First-principles data

crystal; symmetry; system; theory; remark; result
(100)-oriented tetragonal SrRuIrGa2 surface; I-4m2, no. 119; film 6.4 angstroms in thickness; r2SCAN+SOC; -; density of states within about 0.2 eV of the Fermi energy 0.718 states/eV per atom
Hf4TiCrC4; C2/m; neutral N interstitial, 30-atom cell; HSE06 hybrid DFT; -; density of states within about 0.4 eV of the Fermi energy 0.276 states/eV per atom
(100)-oriented orthorhombic silver indium diselenide surface; -; film 14.6 angstroms in thickness; rMS-RPBEl; -; electron affinity (EA) 4.58 eV
monoclinic La3Co3Ni3As5P; P2, no. 3; distant dopant pair; DFT-LDA; -; density of states within about 0.4 eV of the Fermi energy 0.627 states/eV per atom
tetragonal AgCu4Zn5; P4/mmm, no. 123; -; optB88-vdW; -; density of states within about 0.2 eV of the Fermi energy 0.251 states/eV per atom
NbW2S3Se3; Cm; -; r2SCAN+D3(BJ); -; cell volume per atom 19.7 A^3/atom
orthorhombic V5Si; Cmmm, no. 65; -; PET-OMat-S (machine-learned potential); -; E_f -0.26 eV/atom
rhombohedral Sc4SeS2; R-3m, no. 166; -; v2-sregTM; -; density of states within about 0.4 eV of the Fermi energy 0.630 states/eV per atom
WNbCr2C3; Cm; -; HSE06 hybrid DFT; -; calculated energy band gap 0.00 eV
monoclinic Sn4PbGe3Se2Te6; Pm, no. 6; -; DFT (PBEsol); -; cell volume per atom 28.4 A^3/atom
tetragonal Pd4Ni5; I4/mmm, no. 139; -; vdW-DF-cx; -; total magnetic moment per atom 0.52 μB per atom
orthorhombic IrPTe; Pca21, no. 29; -; HISS; -; electron band mass 0.55 m_0
Ta2Ru; Cmcm; neutral Ta-on-Ru antisite, 36-atom cell; r2SCAN meta-GGA; -; density of states within about 0.4 eV of the Fermi energy 0.610 states/eV per atom
rubidium (Rb); -; film, in (001) orientation,, t ≈ 11 Å, outermost Rb atoms replaced with Na; DFT (PBEsol); -; work function φ 2.67 eV
rhombohedral Ti2NbTa2C5; R-3m, no. 166; W-on-Ti substitution (WTi), on 1 of 8 sublattice sites; r2SCAN meta-GGA; -; ΔE_sub 1.97 eV
CaLaSi2; Cmcm; -; r2SCAN meta-GGA; -; "lattice parameter a 4.565 Å; cell length b 13.17 Å; lattice parameter c 6.620 Å; crystal density 3.925 g/cm³; mean distance to the closest neighbouring atom 2.768 Å; smallest interatomic separation 2.412 Å"
(001)-oriented orthorhombic perovskite SrNbO3 surface; -; film 11.3 angstroms in thickness; MACE-MPA-0 (machine-learned potential); -; γ_surf 1.09 J/m^2
HfZr6In; P4/mmm; neutral Zr vacancy (next to 4 Hf and 8 Zr), 32-atom cell; r2SCAN meta-GGA; -; density of states within about 0.4 eV of the Fermi energy 1.165 states/eV per atom
orthorhombic ordered Zr2Al0.75In0.25; Imm2, no. 44; -; DFT (PBEsol); -; cell volume per atom 20.4 A^3/atom
tetragonal NbW3Co8; P-4m2, no. 115; -; r2SCAN meta-GGA; -; "density of states within about 0.4 eV of the Fermi energy 1.038 states/eV per atom; DOS spin polarization near E_F -23.16 %; largest local spin magnetic moment μ_spin 1.873 μB; ΔH_mix relative to NbCo2 (Fd-3m) and WCo2 (Fd-3m) -21.60 meV per atom"
monoclinic In3Al3P5Sb; Cm, no. 8; neutral missing P atom (VP) (site 1 of 5), 36-atom supercell; r2SCAN meta-GGA; doubtful; "total spin magnetic moment of the cell 0.500 μB; largest local spin magnetic moment μ_spin 0.064 μB"
monoclinic Sb2AsS2; C2/m, no. 12; Al-on-As substitution (AlAs), on 1 of 6 sublattice sites; HSE06+D3(BJ); -; "calculated width of the largest electronic gap close to E_F 0.430 eV; calculated HOMO-LUMO energy gap ΔE_HL 0.430 eV"
(100)-oriented orthorhombic Pb3CdS4 surface; Imm2, no. 44; film 10.1 angstroms in thickness; HSE06 hybrid DFT; -; "mean distance to the closest neighbouring atom 2.592 Å; separation of the film's two opposite outermost atomic planes 8.437 Å; smallest interatomic separation 2.384 Å"
(10-10)-oriented hexagonal SrIn5 surface; P6/mmm, no. 191; film 9.0 angstroms in thickness; DFT (PBEsol); -; density of states within about 0.2 eV of the Fermi energy 0.514 states/eV per atom